Crystal  Symmetry  System  Method  Remark  Result
ordered AlAs0.4Sb0.6  R3m, #160  -  GGA-PBEsol  -  volume 26.7 Å3/atom
Pt2CoW  I4/mmm, #139  AFM, alternating (101) planes  GGA-PBEsol  -  ρ 18.99 g/cc; ⟨dNN⟩ 2.663 Å
In3Ga4SbAs6  R3m  -1% biaxial strain in the (0001) plane  r²SCAN  -  strain perpendicular to the (0001) plane 0.505 %
HfSi3O8  C2/m  -  GGA-PBEsol  -  calculated lowest direct band-gap energy E_dir 3.388 eV
CrMnNb4B4  P4/m, #83  -  HSE  -  bulk modulus 284 GPa
Bi8Te3  R-3m, #166  under 4 GPa pressure  r²SCAN  -  calculated electronic band gap 0.00 eV
SrBi2O6  P-31m  +1% uniaxial strain along [11-20]  MS1  -  strong-absorption edge at α = 10 × 10⁴ cm⁻¹ 2.569 eV; reflectance at 589 nm 17.98 %; real refractive index (589 nm) 2.463; optical constant k at λ = 589 nm 0.144; real refractive index (193 nm) 2.055; optical constant k at λ = 193 nm 0.699
ZnHg2STe2  I-4m2, #119  -  PET-MAD-S 1.6 (machine-learned potential)  without LO-TO splitting  highest phonon wavenumber at q = 0 (without LO–TO splitting) 223 1/cm
Al3AuNb2  R-3m, #166  -  N12  -  volume 15.6 Å3/atom
CrK3O8  I-42m, #121  -  PBEsol+SOC  -  largest single-site spin moment (m_max) 1.096 μB; largest single-atom μ_orb (magnitude) 0.029 μB
Sc2YLaO6  P4/mmm, #123  -  SCAN  -  hole effective mass (harmonic mean over directions) 0.726 mₑ
Sr9Te2SeC9  P-62m  on the lattice of Ca9Te2SeC9  rSCAN  -  hole effective mass (harmonic mean over directions) 0.468 mₑ